First-principles data

| crystal | space group | functional | remark | result |
|---|---|---|---|---|
| Be<sub>2</sub>H<sub>6</sub>Zn | Ibam, orthorhombic | r2SCAN | - | E<sub>f</sub> -0.03 eV/atom |
| ordered NaIn<sub>0.5</sub>Al<sub>0.5</sub>S<sub>2</sub> | I-4, tetragonal | r2SCAN+rVV10 | - | splitting of the top two valence bands 0.31 eV |
| Ni4Ge3Si | P21/m | r2SCAN | metallic, and in good metals electrons carry most of the heat | carrier thermal conductivity LσT at 300 K calculated with PBEsol 69 W m⁻¹ K⁻¹; Pugh ratio (K/G) 2.07; speed of sound (longitudinal) 5.77 km s⁻¹; sound velocity v<sub>T</sub> (shear mode) 3.12 km s⁻¹; average elastic wave velocity v<sub>m</sub> 3.49 km s⁻¹; θ<sub>Debye</sub> 442 K; lower limit of lattice thermal conductivity 1.2 W m⁻¹ K⁻¹ |
| Al<sub>7</sub>La<sub>8</sub>MgO<sub>24</sub> | Pm-3m, cubic | r2SCAN | - | La 5d orbital occupancy per atom 1.1; occupied La 5d band centre relative to E<sub>F</sub> -2.52 eV; La 4f orbital occupancy per atom 0.2; occupied La 4f band centre relative to E<sub>F</sub> -1.53 eV; Al 3p orbital occupancy per atom 0.6; occupied Al 3p band centre relative to E<sub>F</sub> -3.81 eV |
| Ge<sub>7</sub>Ti<sub>10</sub> | P-31m, trigonal | r2SCAN | - | rigidity modulus 88.5 GPa; E 219 GPa; Poisson ratio 0.24; ρ 6.05 g/cc; bulk modulus −V(∂P/∂V) 139 GPa; universal elastic anisotropy index 0.29 |
| AlCu<sub>2</sub>Pd<sub>4</sub> | P1, triclinic | r2SCAN | - | product of resistivity and electron mean free path along the least favourable axis 18.7 ×10⁻¹⁶ Ω m² |
| Au<sub>2</sub>BiSn | Pmmn, orthorhombic | r2SCAN+rVV10 | - | average atomic basin volume of gold from Bader analysis 23.4 Å³; average atomic basin volume of tin from Bader analysis 21.6 Å³; average atomic basin volume of bismuth from Bader analysis 27.2 Å³ |
| SrCrSi4O10 | P4/ncc | HSE06 | - | magnitude of the largest Cr magnetic moment within atomic spheres 3.04 μ_B |